Computed values

amorphous gallium-zinc oxide (5:1 Ga:Zn), O atom (bonded to 3 Ga at 1.84 to 1.96 Å), defect-free quenched configuration #1 by r2SCAN (remark: such values missed their lab check; a learned potential made the glass) → nuclear quadrupole coupling constant C_Q of ¹⁷O 5.64 MHz, electric field gradient asymmetry parameter 0.59
bare Cu(111) substrate, ordered monolayer of the phosphonic acid C12H24F3O3P (R-PO(OH)2 → RPO3H* + ½ H2, R = 12,12,12-trifluorododecyl) by r2SCAN+rVV10 on rev-vdW-DF2 geometries (remark: this kind of calculation missed its lab check) → most stable coverage by energy per molecule (among 3.04, 3.64 and 4.55) 3.64 molecules/nm²